YGaN₂ [P3m1], biaxial ε∥ = +1.2%, (0001) plane
functional: PET-OMat-S (machine-learned potential)
energy relative to the unstrained cell: 1.806 meV/atom
mean in-plane stress, positive in tension: 1.493 GPa

α-Sr2VO4 [I4/mmm], +0.75% biaxial strain in the (110) plane
functional: r2SCAN
strain normal to the (110) plane: -0.492 %